DFT results

[DFT-r2SCAN] orthorhombic BeB2C2 (Pmmn): bulk modulus = 202 GPa
[r2SCAN+D4] trigonal Sb4As2Te3 (P-3m1): bulk modulus = 39 GPa